Calculated properties

Compound & Symmetry & Functional & Calculated Eg^dir [eV] \\
\hline
Rb2SiH6 & Fm-3m & LDA (VWN) & 2.154 \\